Calculated properties

formula, symmetry, functional, volume [Å³/atom]
O6SnSr2Zr, P4/mmm, SevenNet-l3i5 (machine-learned potential), 14.3
CuSiP2, I-42d, GGA-PBE, 18.2